compound, space group, case, theory, remark, result, experiment
Ba₄Ca₈AlPb₃, "Cm, #8", -, r2SCAN meta-GGA, -, mean nearest-neighbour (NN) distance of aluminum for a coordination number of 9 3.476 Å; mean nearest-neighbour (NN) distance of lead for a coordination number of 9 3.509 Å, -
Y₂VPO₈, "I4̄m2, #119", "N_P defect, substituted fraction x = 1/4", r²SCAN+D3(BJ), -, substitutional energy 10.67 eV, -
CuBiSF2, Cmcm, -, MS-PBEl, -, calculated largest spacing between adjacent energy levels near the Fermi level 1.868 eV; calculated gap between the highest occupied and lowest unoccupied levels 1.868 eV, -
MoCr, "Cmmm, #65", -, optB86b-vdW, -, calculated Eg 0.00 eV, -
BeCd3S2Te2, R3m, -, SevenNet-l3i5 (machine-learned potential), -, frequency of the lowest Γ-point optical mode (negative values denote imaginary frequencies) 25.18 cm^-1, -
InGa5AlSb7, Cm, "neutral Al interstitial, 28-atom cell, from the pure elements", MS0, doubtful: it includes the strain energy of another functional's geometry, E_f 2.06 eV, -
Ir₃Cu, "P4/mmm, #123", "Rh_Ir defect (next to 12 Ir), 4.17% Rh doping", DFT-LDA, -, D(E) averaged from about 0.4 eV below to about 0.4 eV above EF 0.833 states/eV per atom, -
Ni3Sn-type Ni₃In, -, "Si_In defect, substituted fraction x = 1/6", HSE12, doubtful, net magnetic moment of the simulation cell (spin only) 11.63 Bohr magnetons, -
FePd6Zn5, C2/m, "neutral Zn vacancy (next to 8 Pd and 4 Zn), 24-atom cell", vdW-DF-cx, -, D(E) averaged from about 0.4 eV below to about 0.4 eV above EF 0.429 states/eV per atom; electron spin polarization in an energy window around EF -45.92 %; net magnetic moment of the simulation cell (spin only) 7.127 Bohr magnetons; highest spin magnetic moment among all atomic sites 3.200 Bohr magnetons, -
SrMg2H6, P4/mmm, "Au substituting for Mg, 1 in 8", r2SCAN meta-GGA, -, "a-axis length 3.738 Å; lattice constant c 8.163 Å; ⟨dNN⟩ (dopant site, 6-fold coordination) 1.923 Å; ΔV_atom/V_atom -0.105 %", -
CaN₆, "Fddd, #70", -, DFT (PBEsol), -, Hill shear modulus 24.73 GPa; polycrystalline Young's modulus (Hill) 63.74 GPa; Poisson's ratio νH in the Hill approximation 0.289; vL (polycrystal) 6.056 km/s; transverse sound velocity vt of the polycrystalline aggregate 3.300 km/s; θD^el 466.4 K, -
MgSc₂Sn₂, "P4/mbm, #127", -, DFT (PBEsol), -, formation enthalpy -0.57 eV per atom, -
2H-tantalum disulfide, "P6₃/mmc, #194", "Mg_Ta defect, substituted fraction x = 1/8", rVV10, -, substitutional energy 1.81 eV, -
Fr₂AsOF₅(100) surface, "I4mm, #107", 6.4-Å-thick slab, HSE06 hybrid DFT, -, ionization energy 6.82 eV, -
Ga₆PAs₅, "R3, #146", "neutral v_Ga defect (site 3 of 4), supercell size: 24 atoms, reference: pure elements", PET-OMat-S (machine-learned potential), -, E_f 3.21 eV, -
TiMo2S3Se3, Cm, "sheet, 2 layers", r²SCAN+rVV10, doubtful, EA 5.68 eV, -
SrPbTi₂O₆, "C2/m, #12", "neutral v_O defect (site 6 of 6), simulation box of 40 atoms", r2SCAN meta-GGA, -, largest displacement of a host atom 0.435 Å, -
L12 Mn3Pt, Pm-3m, -, DFT (PBEsol), -, D(E) averaged from about 0.4 eV below to about 0.4 eV above EF 1.326 states/eV per atom; electron spin polarization in an energy window around EF 10.09 %; highest spin magnetic moment among all atomic sites 0.570 Bohr magnetons, "ordered moment 3 μB (Cu3Au type, for Mn, 77 K, atomically ordered)"
Ta₃Mo₂Fe(110) surface, "P4/mmm, #123", 6.7-Å-thick slab, HSE06 hybrid DFT, doubtful, highest spin magnetic moment among all atomic sites 2.881 Bohr magnetons, -
MgScCrS₄, "Imma, #74", "neutral Cr_Mg defect, simulation box of 28 atoms", PBEsol+DMFT, -, highest long-lived on-site d-electron moment in the paramagnetic (PM) phase 3.968 Bohr magnetons; largest instantaneous d-electron local moment 4.078 Bohr magnetons, -
B2 PdCu, -, "Co_Pd defect, substituted fraction x = 1/16", DFT (PBEsol), -, "a-axis length 2.955 Å; ⟨dNN⟩ (dopant site, 8-fold coordination) 2.517 Å; ΔV_atom/V_atom -0.721 %", -
Ag₂GeTe₃, "Imm2, #44", -, SevenNet-0 (machine-learned potential), -, frequency of the lowest Γ-point optical mode (negative values denote imaginary frequencies) 23.22 cm^-1, -
Au₄Zn, "R3̄m, #166", -, DFT (PBEsol), -, cell volume per atom 16.4 Å3/atom, -
titanium monosilicide(100) surface, "Cmmm, #65", 12.6-Å-thick slab, r2SCAN meta-GGA, -, surface formation energy 1.59 J m⁻², -